Simulation summary

We ran PBEsol on a neutral vacant iridium site (VIr) in cubic MnIr3 (Pm-3m) (32 atoms/cell) and found that its electronic density of states near the Fermi level (within about 0.4 eV) is 0.943 states/eV per atom, its spin polarization near the Fermi level is 32.22 %, its net spin magnetization integrated over the cell is 16.27 Bohr magnetons and its maximum local spin moment is 2.454 Bohr magnetons. We ran r²SCAN on a substitutional aluminum impurity at the cobalt site (AlCo) (site 1 of 3) in orthorhombic La2Co3NiSi4 (C222) (substitution level 1/9) and found that its electronic density of states near the Fermi level (within about 0.4 eV) is 0.550 states/eV per atom, its spin polarization near the Fermi level is 4.23 %, its net spin magnetization integrated over the cell is 8.184 Bohr magnetons and its maximum local spin moment is 1.246 Bohr magnetons. When Sn4Ge3Si3 (Cm) is calculated with HSE06 (remark: doubtful: the average over energy may be far from the value at the Fermi level itself, and can even change the other way), the electronic density of states near the Fermi level (within about 0.4 eV) is 0.094 states/eV per atom. When monoclinic Ag7Au2 (C2/m) is calculated with optB86b-vdW, the electronic density of states near the Fermi level (within about 0.4 eV) is 0.265 states/eV per atom. When Hf4GeSi (P4/mcc) is calculated with optPBE-vdW, the electronic density of states near the Fermi level (within about 0.4 eV) is 0.462 states/eV per atom. We ran PBEsol on a substitutional barium impurity at the strontium site (BaSr) in hexagonal SrHg3 (P63/mmc) (substitution level 1/6) and found that its electronic density of states near the Fermi level (within about 0.4 eV) is 0.530 states/eV per atom. We ran r²SCAN+rVV10 on a substitutional hafnium impurity at the niobium site (HfNb) (site 2 of 2) in trigonal MnNb2S4Se2 (P3m1) (substitution level 1/8) (remark: not the ground state) and found that its electronic density of states near the Fermi level (within about 0.4 eV) is 0.368 states/eV per atom, its spin polarization near the Fermi level is 8.09 %, its net spin magnetization integrated over the cell is 11.21 Bohr magnetons and its maximum local spin moment is 3.412 Bohr magnetons. When a neutral O interstitial in Hf4GaSnN2 (P-6m2) (32-atom cell) is calculated with mBEEF, the electronic density of states near the Fermi level (within about 0.4 eV) is 0.333 states/eV per atom.